First-principles data

Q: What does r2SCAN+rVV10 with HSE06 band edges give for Amm2 La4O4Se3(100) on I-42m Cu2ZnSiTe4(001)?
A: The barrier height for holes going from La4O4Se3 to Cu2ZnSiTe4 is -1.18 eV and the barrier height for electrons going from Cu2ZnSiTe4 to La4O4Se3 is 0.167 eV.

Q: What does r2SCAN+rVV10 with HSE06 band edges give for cubic MgS(100) on cubic RuS2(100)?
A: The barrier height for holes going from MgS to RuS2 is -0.665 eV and the barrier height for electrons going from RuS2 to MgS is 1.42 eV.

Q: What does r2SCAN+rVV10 with HSE06 band edges give for I4/mmm Cs2HgO2(001) on Fd-3m Si(100)?
A: The barrier height for holes going from Cs2HgO2 to Si is -0.180 eV and the barrier height for electrons going from Si to Cs2HgO2 is 2.11 eV.

Q: What does r2SCAN+rVV10 with HSE06 band edges give for tetragonal CdZnTe2(100) [zincblende (110)] on cubic CdTe(110)?
A: The barrier height for holes going from CdZnTe2 to CdTe is 0.0826 eV and the barrier height for electrons going from CdTe to CdZnTe2 is 0.321 eV.

Q: What does r2SCAN+rVV10 with HSE06 band edges give for trigonal Sm2O2Se(01-11) on tetragonal SnO2(100) (remark: 4f levels left out)?
A: The barrier height for holes going from Sm2O2Se to SnO2 is 2.76 eV and the barrier height for electrons going from SnO2 to Sm2O2Se is 2.88 eV.

Q: What does r2SCAN+rVV10 with HSE06 band edges give for rhombohedral YI3(0001) on cubic CaF2(111)?
A: The barrier height for holes going from YI3 to CaF2 is 2.78 eV and the barrier height for electrons going from CaF2 to YI3 is -3.34 eV.

Task: estimate the r2SCAN+rVV10 with HSE06 band edges result for monoclinic HfSe3(001) on rhombohedral Ga2O3(01-12).
Answer: barrier height for holes going from HfSe3 to Ga2O3 1.84 eV and barrier height for electrons going from Ga2O3 to HfSe3 -1.96 eV

Q: What does r2SCAN+rVV10 with HSE06 band edges give for InSe(0001) (P6_3/mmc) on trigonal BaMg2Sb2(0001)?
A: The barrier height for holes going from InSe to BaMg2Sb2 is -1.26 eV and the barrier height for electrons going from BaMg2Sb2 to InSe is -1.30 eV.

Task: estimate the r2SCAN+rVV10 with HSE06 band edges result for rhombohedral NaLuS2(10-14) on tetragonal CuInSe2(110).
Answer: barrier height for holes going from NaLuS2 to CuInSe2 -1.27 eV and barrier height for electrons going from CuInSe2 to NaLuS2 1.23 eV

Task: estimate the r2SCAN+rVV10 with HSE06 band edges result for tetragonal LaOCl(001) on cubic ZnS(110).
Answer: barrier height for holes going from LaOCl to ZnS -1.32 eV and barrier height for electrons going from ZnS to LaOCl 0.878 eV

Task: estimate the r2SCAN+rVV10 with HSE06 band edges result for F-43m BP(110) on Pnma CaTiO3(001).
Answer: barrier height for holes going from BP to CaTiO3 3.49 eV and barrier height for electrons going from CaTiO3 to BP 1.51 eV

Q: What does r2SCAN+rVV10 with HSE06 band edges give for tetragonal MnO2(110) on monoclinic Ga2O3(100)?
A: The barrier height for holes going from MnO2 to Ga2O3 is -0.465 eV and the barrier height for electrons going from Ga2O3 to MnO2 is -2.86 eV.

Q: What does r2SCAN+rVV10 with HSE06 band edges give for pyrochlore Ca2Ta2O7(110) on rhombohedral GeTe(11-20)?
A: The barrier height for holes going from Ca2Ta2O7 to GeTe is -2.11 eV and the barrier height for electrons going from GeTe to Ca2Ta2O7 is 0.898 eV.

Task: estimate the r2SCAN+rVV10 with HSE06 band edges result for tetragonal NdOBr(001) on cubic BaSnO3(100) (remark: 4f levels left out).
Answer: barrier height for holes going from NdOBr to BaSnO3 -2.02 eV and barrier height for electrons going from BaSnO3 to NdOBr 0.890 eV

Task: estimate the r2SCAN+rVV10 with HSE06 band edges result for orthorhombic KAuO2(011) on zinc-blende ZnTe(110), fit 2.
Answer: barrier height for holes going from KAuO2 to ZnTe -1.42 eV and barrier height for electrons going from ZnTe to KAuO2 -0.554 eV

Task: estimate the r2SCAN+rVV10 with HSE06 band edges result for α-Ge3N4(10-10) on cubic SrTiO3(100).
Answer: barrier height for holes going from Ge3N4 to SrTiO3 1.53 eV and barrier height for electrons going from SrTiO3 to Ge3N4 2.02 eV